DFT results

compound & system & method & remark & log10 of the backward rate constant in s⁻¹ (300 °C, per site at unit coverages) \\
\hline
the reaction MoO2Cl* → MoOCl* + O* on Mo(110) precovered with 8.0 O per nm² & 1.12 nm² cell & harmonic transition-state theory on rev-vdW-DF2 & this method missed its lab check on clean surfaces' barriers; the barrier may be too high, as the path starts above the reactants' lowest state; the saddle has no imaginary mode on a rigid slab; the layer rearranges into a higher form than its reference, and a lower one may exist & 6.8 \\